Simulation summary

When S_Te in Sb₃Se₂Te₂ in C2/m, No. 12 (doped with 8.33% sulfur) is calculated with r2SCAN meta-GGA (remark: doubtful: the cells may differ in a second way, such as a distortion that only some of them made, so their differences needn't come from the stated change), the lattice constant a is 14.46 Å, the lattice constant b is 4.142 Å, the lattice constant c is 7.458 Å, the mean distance from the doped site to its 4 nearest neighbours is 2.922 Å and the change in volume per atom is 0.634 %.
We ran r2SCAN meta-GGA on the (001) surface of Pd4Au2Cu5 in C2/m (11.6 Å film) and found that its surface energy is 1.52 J/m².
We ran DFT (PBEsol) on La_Sr in NiO₆PtSr₂ in R3̄, No. 148 (on 1 of 6 sublattice sites) and found that its density of states within about 0.4 eV of the Fermi level is 0.582 states/eV per atom, its spin polarisation near the Fermi level is 4.80 %, its net spin moment of the cell is 0.983 μB and its largest spin moment on one atom is 0.528 μB.
We ran r2SCAN meta-GGA on Ga_Rh× (8-fold site) in CrGa₃Rh₄ in R3̄m, No. 166 (32-atom supercell) and found that its mean outward shift of the defect site's first shell of neighbours is 0.025 Å and its largest shift of a host atom is 0.155 Å.
We ran r²SCAN+SOC on Ir₃Sc₅ in P6₃/mcm, No. 193 and found that its density of states within about 0.4 eV of the Fermi level is 0.731 states/eV per atom.
We ran DFT (PBEsol) on AuCu₆Pd₂Pt₃ in I4mm, No. 107 and found that its density of states within about 0.4 eV of the Fermi level is 0.813 states/eV per atom and its energy of mixing from Pt2PdCu3 and Au2PdCu3 in the P4/mmm structure is -5.054 meV/atom.
We ran HSE12 on the (112̄0) facet of AlCHf₂ MAX phase in P6₃/mmc, No. 194 (4.9 Å thin film) and found that its work function is 3.57 eV.
When KLi2AcBi2 in P-3m1 is calculated with r²SCAN-L, the mean electron mass is 0.63 electron masses.
We ran r2SCAN meta-GGA on Pb_Pd× in PbPdTi in F4̄3m, No. 216 (24-atom supercell) (remark: doubtful: the moment doesn't fit the electron count, so bands are partly filled on this k-mesh) and found that its net spin moment of the cell is 2.741 μB and its largest spin moment on one atom is 0.728 μB.
When AsLa₄Te₃ in R3̄m, No. 166 is calculated with r2SCAN meta-GGA, the lattice constant a is 4.507 Å and the lattice constant c is 45.13 Å.
We ran HSE06 hybrid DFT on Pt_Ni× in Ge₄NiPtZr₂ in Pm, No. 6 (32-atom supercell) and found that its density of states within about 0.4 eV of the Fermi level is 0.335 states/eV per atom.
We ran HSE06 hybrid DFT on V_Pd× in AgPdS₄ in P2/c, No. 13 (24-atom simulation cell, with respect to the elemental phases) (remark: doubtful: it includes the strain energy of another functional's geometry) and found that its defect formation energy is 2.39 eV.
We ran r2SCAN meta-GGA on Sc_Hf in Hf₂N₆TiZr₃ in C2/m, No. 12 (on 1 of 6 sublattice sites) and found that its density of states within about 0.4 eV of the Fermi level is 0.355 states/eV per atom.
When Al_In in Ag₉In₂Sr₃ in C2/m, No. 12 (on 1 of 4 sublattice sites) is calculated with OFR2, the density of states within about 0.4 eV of the Fermi level is 0.422 states/eV per atom.
When I₂La₂Pb in C2/m, No. 12 is calculated with PBE0, the calculated band gap is 1.18 eV.
We ran r2SCAN meta-GGA on Br₁₀Rb₃S₂Ta₂Tl in Pmm2, No. 25 and found that its mean distance from Rb to its 12 nearest neighbours is 3.725 Å.
When a 2D form of Ga₂SSe in R3m, No. 160 (layer count 2) is calculated with GLLB-SC, the calculated band gap is 2.95 eV.
We ran rVV10 on CuAlTe2 in Pm and found that its mean electron mass is 0.41 electron masses.
When the (110) facet of Br₄Cs₅H in I4/mmm, No. 139 (10.7 Å thin film) is calculated with mBEEF, the calculated smallest direct gap is 3.261 eV.
We ran HSE06 hybrid DFT on the (100) facet of Hg₂S₄SeZn₃ in I4̄m2, No. 119 (7.9 Å thin film) and found that its mean distance to the nearest neighbour is 2.358 Å, its distance between the film's outermost nuclei is 6.398 Å and its shortest distance between two atoms is 2.290 Å.
We ran HSE06 hybrid DFT on the (010) surface of PtGeSb in P21/c (9.7 Å film) and found that its calculated band gap is 0.00 eV.
When V_O× (2-fold site) in As₂CaGa₂O₇ in R32, No. 155 (36-atom supercell) is calculated with DD-r²SCANH, the calculated widest gap near the Fermi level is 6.503 eV and the calculated gap between filled and empty levels is 6.503 eV.
We ran optB88-vdW on the (110) facet of nickel(II) molybdate (NiMoO₄) in Cmcm, No. 63 (9.4 Å thin film) (remark: doubtful: the run may have ended in a false, metastable or unconverged electronic or spin state) and found that its net moment is 0.50 μB per atom.
When BiS₇Ta₄ in R3̄m, No. 166 (dopants far apart) is calculated with r2SCAN meta-GGA, the density of states within about 0.4 eV of the Fermi level is 0.481 states/eV per atom.
We ran HSE06 hybrid DFT on a neutral O vacancy (next to 2 Fe) in LiSr4Fe3O12 in Im-3m (40-atom cell) (remark: doubtful) and found that its net spin moment of the cell is 22 μB.
We ran r2SCAN meta-GGA on Cd₂MgS₂Te in Cm, No. 8 and found that its volume is 27.6 Å³ per atom.
When GaNb₆Pd in Pm3̄, No. 200 is calculated with r2SCAN meta-GGA, the density of states within about 0.4 eV of the Fermi level is 1.179 states/eV per atom.
When Co4PdNi in P3m1 is calculated with DFT (PBEsol), the lattice constant a is 2.533 Å, the lattice constant c is 12.13 Å, the density is 9.873 g/cm³, the mean distance to the nearest neighbour is 2.433 Å and the shortest distance between two atoms is 2.404 Å.
We ran v2-sregTM on Sb_Ti in A15 IrTi₃ (on 1 of 24 sublattice sites) and found that its density of states within about 0.4 eV of the Fermi level is 1.240 states/eV per atom.
We ran PET-MAD-S 1.6 (machine-learned potential) on the (112̄0) facet of AcCsS₂ in R3m, No. 160 (8.8 Å thin film) and found that its surface energy is 0.65 J/m².
When a neutral Si vacancy (next to 5 Mo, 1 Si and 3 Zr) in Zr2Mo3Si4 in P21/c (36-atom cell) is calculated with HSE03, the density of states within about 0.4 eV of the Fermi level is 0.474 states/eV per atom.
We ran AM05 on a (010) film of GaAl2N3 (about 14 Å thick ({110} on the underlying cubic axes)) and found that its electron affinity is 3.12 eV.